{"compound": "the reaction MoO2Br2* → MoO2Br* + Br* on Mo(110) precovered with 10.7 NH per nm²", "system": "1.12 nm² cell", "method": "RPBE//rev-vdW-DF2", "remark": "the barrier may be far too high, as the path may not begin at the reactant's lowest pose; the saddle has no imaginary mode on a rigid slab; the layer rearranges into a higher form than its reference, and a lower one may exist", "E_TS relative to the gas-phase reactant [eV]": 0.35, "change in transition-state energy from the clean surface, with both energies relative to the gas [eV]": 3.41}
{"compound": "*HI → *H + *I on Ru(0001), I precoverage 5.9 atoms/nm²", "system": "slab area 1.02 × 10⁻¹⁴ cm² per cell", "method": "optB88-vdW//rev-vdW-DF2", "remark": "the same calculation in rev-vdW-DF2 missed its lab check on clean surfaces' barriers; any barrier to entering the layer is left out; the saddle is mainly another motion than the bond's breaking", "E_TS relative to the gas-phase reactant [eV]": -0.54}
{"compound": "SiH2Cl2* dissociation to SiH2Cl* + Cl* at the (111) surface of rhodium", "method": "r²SCAN+rVV10//rev-vdW-DF2", "remark": "the same calculation in rev-vdW-DF2 missed its lab check; it probably has a faster way to split; only an estimate, as no saddle converged; the slab's lower magnetic state isn't used; a reactant or product has no intact minimum", "E_TS relative to the gas-phase reactant [eV]": -0.60}
{"compound": "the reaction Ni(tmeda)Cl2* → Ni(CH3N(CH2)CH2CH2N(CH3)CH3)Cl2* + H* on Al/Ni-terminated NiAl(110) precovered with 12.2 Al per nm²", "system": "1.64 nm² cell, tmeda: tetramethylethylenediamine", "method": "RPBE//rev-vdW-DF2", "remark": "only an estimate, as no saddle converged; may be bound too weakly, as this method favours another spin", "E_TS relative to the gas-phase reactant [eV]": 0.65}
{"compound": "reaction Cu(hfac)2* → Cu(CF3C(O)CC(CF3)O)(hfac)* + H* on Al-terminated θ-CuAl2(001) precovered with 15.9 Al per nm²", "system": "1.83 nm² cell, hfac: hexafluoroacetylacetonate", "method": "RPBE//rev-vdW-DF2", "remark": "only an estimate, as no saddle converged", "E_TS relative to the gas-phase reactant [eV]": 0.06}
{"compound": "decomposition of adsorbed Al(Me-amd)(C2H5)2 to surface-bound Al(Me-amd)(C2H5) and C2H5 fragments over Al/Co-terminated CoAl(110)", "system": "Me-amd: N,N'-dimethylacetamidinate", "method": "RPBE//rev-vdW-DF2", "E_TS relative to the gas-phase reactant [eV]": 0.90}
{"compound": "reaction RhCl3* → RhCl2* + Cl* on Si-terminated MnP-type RhSi(011) (axes b < a < c) precovered with 3.8 N(CH3)2 per nm²", "system": "slab area 1.58 × 10⁻¹⁴ cm² per cell", "method": "rev-vdW-DF2", "remark": "this method missed its lab check on clean surfaces' barriers; the layer rearranges into a higher form than its reference, and a lower one may exist", "E_TS relative to the gas-phase reactant [eV]": -4.15, "change in transition-state energy from the clean surface, with both energies relative to the gas [eV]": 0.26}
{"compound": "SiH3Br* → SiH3* + Br* on Si-terminated C54-TiSi2(111) (17.6 preadsorbed Si/nm²)", "system": "slab area 1.36 × 10⁻¹⁴ cm² per cell", "method": "RPBE//rev-vdW-DF2", "remark": "the layer has a lower arrangement that the search missed; the surface itself rearranges; counts from the reactant's rearranged layer; the search may have missed a lower arrangement of the layer", "E_TS relative to the gas-phase reactant [eV]": 0.78}
{"compound": "the reaction Ir(EtCp)(cod)* → Ir(cod)* + (EtCp)* on Ir(111) precovered with 0.6 (EtCp) per nm²", "system": "1.61 nm² cell, cod: 1,5-cyclooctadiene", "method": "optB88-vdW//rev-vdW-DF2", "remark": "the same calculation in rev-vdW-DF2 missed its lab check on clean surfaces' barriers; a lower path, on which other bonds change too, may exist; any barrier to entering the layer is left out; the saddle is mainly another motion than the bond's breaking", "E_TS relative to the gas-phase reactant [eV]": -0.32}
{"compound": "the reaction SiF3N(CH3)2* → SiF2N(CH3)2* + F* on Si-terminated tetragonal MoSi2(112)", "method": "RPBE//rev-vdW-DF2", "E_TS relative to the gas-phase reactant [eV]": 0.93}
{"compound": "loss of one I ligand (Al(Me-amd)I2* → Al(Me-amd)I* + I*) on the Al/Sc-terminated Al3Sc(111) slab", "system": "Me-amd: N,N'-dimethylacetamidinate", "method": "r²SCAN+rVV10//rev-vdW-DF2", "remark": "the same calculation in rev-vdW-DF2 missed its lab check", "E_TS relative to the gas-phase reactant [eV]": -1.94}
{"compound": "the reaction Si2Cl6* → 2 SiCl3* on Si-terminated NbSi2(10-12)", "method": "RPBE//rev-vdW-DF2", "remark": "the path may rise further; only an estimate, as no saddle converged", "E_TS relative to the gas-phase reactant [eV]": 1.07}
{"compound": "SiF2I2* → SiF2I* + I* on Ni/Si-terminated NiSi(111)", "method": "RPBE//rev-vdW-DF2", "E_TS relative to the gas-phase reactant [eV]": 0.59}
{"compound": "AlH2I* → AlH2* + I* on Al/Ir-terminated IrAl(110)", "method": "optB88-vdW//rev-vdW-DF2", "remark": "the same calculation in rev-vdW-DF2 missed its lab check; the barrier may be far too high, as the path may not begin at the reactant's lowest pose; the saddle is mainly another motion than the bond's breaking", "E_TS relative to the gas-phase reactant [eV]": -2.91}